crystal	system	method	remark	result
OH-terminated amorphous SiO2 (4.1 OH nm⁻²)	RuO4 adsorbed on a full inhibitor layer of octylphosphonic acid (bound by OctPO3H2 + OH* → PC8H18O3* + H2O; 4.1 per nm²), less one molecule per cell,, 1.45 nm² cell	rev-vdW-DF2//r2SCAN+rVV10	not checked against measurements; one patch of a glass that a learned potential made; the reference layer relaxed to a lower form; the slab has a lower form	E_ads of the molecule (negative = bound) -0.48 eV
T-phase (P42/nmc) Hf0.5Zr0.5O2 (100) film with 8 layers of metal ions and vacuum on both sides	indexed on a 3.6 × 3.6 × 5.2 Å cell, Hf and Zr in alternate planes, in-plane lattice relaxed, with areas as cut, bare	r2SCAN+rVV10	not checked against measurements; the film left that phase as it relaxed, and what it became depends on the search	mean bond length of surface oxygen with 3 cation neighbours 2.13 angstrom; average Bader charge of 3-fold coordinated surface O -1.31 e
gaseous AlH2(C2H5)	-	ωB97X-D3(BJ)	-	permanent dipole moment 0.80 D
third intermediate in the aqueous cleavage of the Si-O bond of Si(OH)3-OGe(OH)3 (a cluster model of SiGe's oxide) by water (helped by H3PO4)	3 further explicit waters, etchant at 1 mol/L, associative path; at this point: adduct	B3LYP-D4/C-PCM	-	Si–O distance to the leaving group 2.003 angstrom
gas-phase dissociation InMe2(vinyl) → InMe(vinyl) + CH3	-	PBE0-D3(BJ)//ωB97X-D3(BJ)	not checked against measurements	dissociation energy at 0 K 2.62 eV
gas-phase electron-impact dissociative ionization CoF + e⁻ → F⁺ + Co + 2e⁻	-	PBE0-D3(BJ)//ωB97X-D3(BJ)	not checked against measurements; a ground state's spin is unsure	reaction threshold energy from thermochemistry at 0 K 21.96 eV
gaseous Rh(NMe2)3	name: tris(dimethylamido)rhodium	ωB97X-D3(BJ)	-	Rh(center)–N(ligand) distance 1.842 angstrom; bond angle ∠(N–Rh–N) 120 degrees
bare Mo(110) slab	reaction Mo(NtBu)2(NMe2)2 → Mo(NtBu)2(NMe2)* + NMe2* (Mo(NtBu)2(NMe2)2 = bis(tert-butylimido)bis(dimethylamido)molybdenum) at a full inhibitor layer of acetic acid (bound by AcOH → C2H3O* + O* + ½ H2; 3.9 per nm²), 1.54 nm² cell	r2SCAN+rVV10	not checked against measurements	adsorbed-product state energy with respect to the isolated reactants 0.64 eV